Simulation summary

[DFT-HSE06] O_i near the SiO2/Si3N4 interface, distance to interface 1 = 2.9 Å, in a-Si3N4, CN(Si) = 2 at q = +1, CN(Si) = 2 at q = -2 (remark: one site in one model; shallow levels aren't counted; includes a wider rearrangement of the stack): thermodynamically stable charge state with E_F at the valence band maximum of amorphous Si3N4 = 1 e, charge state of lowest formation energy at the conduction band minimum of amorphous Si3N4 = -2 e
[DFT-HSE06] N vacancy in the vicinity of the a-Si3N4/a-Al2O3 interface, site in the amorphous Si3N4 film, 0.2 Å off interface 2, bonds to 2 aluminum and 2 silicon (remark: one site in one model; shallow levels aren't counted; the defect moves or rebonds away from this site; includes a wider rearrangement of the stack): thermodynamically stable charge state with E_F at the valence band maximum of amorphous Si3N4 = 3 e, charge state of lowest formation energy at the conduction band minimum of amorphous Si3N4 = -1 e